DFT results

## MgHg2Zn3S6 (P3m1)
PBEsol results
remark: doubtful
mean high-frequency relative permittivity: 6.838
lattice thermal conductivity (κxx + κyy + κzz)/3 at 300 K: 2.742 W/m·K
300 K lattice thermal conductivity (LTC) transverse to the c axis: 3.493 W/m·K
phonon thermal conductivity along the c-axis at 300 K: 1.241 W/m·K
directionally averaged lattice thermal conductivity at 300 K without isotope scattering: 2.817 W/m·K
static refractive index n(0) averaged over directions: 2.615

## half-Heusler MgPtSb (F-43m, #216)
r²SCAN results
calculated VBM–CBM gap: 0.00 eV

## RuPt2Al4 (R-3m, #166), -2% uniaxial strain parallel to [0001]
r²SCAN results
calculated VBM–CBM gap: 0.00 eV

## CuAl3P2Se2 (P-4m2, #115)
PET-OMat-S+D3(BJ) (machine-learned potential) results
formation energy per atom: -0.57 eV atom⁻¹

## Pt3Pd3Ge2Si (Amm2, #38)
OFR2 results
formation energy per atom: -0.52 eV atom⁻¹

## In2SnGeSe4 (P2/m)
HISS+SOC results
volume: 24.7 Å^3/atom

## Ba2AlTaO6 (Fm-3m, #225)
SevenNet-l3i5 (machine-learned potential) results
longitudinal wave velocity of the polycrystalline aggregate: 6.211 km/s
polycrystalline shear wave velocity: 3.497 km/s
Debye temperature from elastic wave velocities: 491.7 K

## B2ClBr5 (Pm, #6), pressurized to 4 GPa
vdW-DF results
calculated smallest valence-to-conduction band gap at the same k-point: 3.550 eV